Computed values

At the r2SCAN level, ordered Cs0.5Li0.5AsO3 in No. 1 shows an atomic volume of 16.7 Å³/atom.
At the r2SCAN level, the Y-Hg-Tl compound YHgTl in No. 164 shows a magnetic moment of 0.00 μB per atom.